DFT results

aqueous-phase complex formation equilibrium [Au(H2O)4]³⁺ + NO3⁻ ⇄ [Au(NO3)(H2O)3]²⁺ + H2O, ligand, in any protonation state: nitrate | ωB97M-V/SMD//B3LYP-D4 with no outer waters (remark: this method missed its lab check; the method's mean absolute error on like measurements is 8.1 log units) | log K for binding at 25 °C: 10.5 | ΔrG° at 25 °C: -60.0 kJ/mol
complex formation step C2H7NO + [Cr(H2O)6]³⁺ ⇌ [Cr(C2H7NO)(H2O)5]³⁺ + H2O in aqueous medium, ligand, in any protonation state: ethanolamine | r²SCAN-D4/SMD//B3LYP-D4 with 12 explicit outer waters (remark: the same calculation in ωB97M-V/SMD missed its lab check; the method's mean absolute error on like measurements is 1.9 log units) | log K for binding at 25 °C: 2.6
the aqueous equilibrium [Pt(H2O)4]²⁺ + C3H4N2 ⇌ [Pt(C3H4N2)(H2O)3]²⁺ + H2O, ligand, in any protonation state: imidazole | ωB97M-V/SMD//B3LYP-D4 with 12 explicit outer waters (remark: this method missed its lab check; the method's mean absolute error on like measurements is 1.8 log units) | log K for binding at 25 °C: 11.2 | ΔrG° at 25 °C: -64.2 kJ/mol
complex formation equilibrium C2H3N3 + [Zn(H2O)6]²⁺ ⇌ [Zn(C2H3N3)(H2O)5]²⁺ + H2O in aqueous medium, ligand, in any protonation state: 1,2,4-triazole | ωB97M-V/SMD//B3LYP-D4 with 12 explicit outer waters (remark: this method missed its lab check; the method's mean absolute error on like measurements is 1.8 log units) | log K for binding at 25 °C: 3.9 | ΔrG° at 25 °C: -22.3 kJ/mol
complex formation equilibrium C3H4N2 + [Mn(H2O)6]²⁺ ⇌ [Mn(C3H4N2)(H2O)5]²⁺ + H2O in aqueous medium, ligand, in any protonation state: pyrazole | r²SCAN-D4/SMD//B3LYP-D4 with 12 explicit outer waters (remark: the same calculation in ωB97M-V/SMD missed its lab check; the method's mean absolute error on like measurements is 1.9 log units) | log K for binding at 25 °C: 2.8
the aqueous equilibrium [Zn(H2O)6]²⁺ + C3H4N2 ⇌ [Zn(C3H4N2)(H2O)5]²⁺ + H2O, ligand, in any protonation state: imidazole | DLPNO-CCSD(T)/CBS//B3LYP-D4 plus ωB97M-V/SMD solvation with no outer waters (remark: the same calculation in ωB97M-V/SMD missed its lab check; the method's mean absolute error on like measurements is 9.5 log units) | log K for binding at 25 °C: 3.0
aqueous-phase complex formation equilibrium [Fe(H2O)6]³⁺ + NO3⁻ ⇄ [Fe(NO3)(H2O)5]²⁺ + H2O, ligand, in any protonation state: nitrate | LC-ωPBE-D3(BJ)/SMD//B3LYP-D4 with no outer waters (remark: the same calculation in ωB97M-V/SMD missed its lab check; the method's mean absolute error on like measurements is 8.8 log units) | log K for binding at 25 °C: 3.7
the aqueous equilibrium [Co(H2O)6]²⁺ + C3H2O4²⁻ ⇌ [Co(C3H2O4)(H2O)4] + 2 H2O, ligand, in any protonation state: malonate | LC-ωPBE-D3(BJ)/SMD//B3LYP-D4 with no outer waters (remark: the same calculation in ωB97M-V/SMD missed its lab check; the method's mean absolute error on like measurements is 8.8 log units) | log K for binding at 25 °C: 13.2